- LaHg2 (space group No. 191): r²SCAN nearest neighbours (Hg–Hg) 2.90 Å, nearest neighbours (La–Hg) 3.42 Å
- Pd9In2Te (space group No. 123): r²SCAN states at the Fermi level 0.48 per eV per atom
- Ba2PrSbO6 (space group No. 225): r²SCAN mean Bader basin volume (Ba) 24.2 Å³, mean Bader basin volume (Pr) 16.1 Å³, mean Bader basin volume (Sb) 8.7 Å³, mean Bader basin volume (O) 14.7 Å³
- Ce6NbO12 (space group No. 148): r2SCAN+U electrons per atom (filled shells, O 2p) 4.8, band centre from the Fermi level (filled shells, O 2p) -4.18 eV
- SrRh2SiAs (space group No. 107): r²SCAN nearest neighbours (Rh–Si) 2.36 Å, nearest neighbours (Rh–As) 2.49 Å, nearest neighbours (Sr–As) 3.22 Å
- V6MnGa (space group No. 200): r²SCAN states at the Fermi level 0.55 per eV per atom
- La6Ni2Ru (space group No. 14), recoil-free γ-ray resonance absorption by ruthenium-99: r²SCAN isomer shift against Ru metal (Ru) 0.44 mm/s, quadrupole coupling (Ru) 0.20 mm/s, field gradient Vzz (Ru) 2.54 ×10²¹ V/m², field gradient's asymmetry (Ru) 0.98
- scandium formate (space group No. 167): r2SCAN+rVV10 gap slope with pressure -60.2 meV/GPa, computed gap slope with log volume 1.23 eV, computed least direct gap slope with log volume 1.01 eV, hydrostatic bulk modulus 20.4 GPa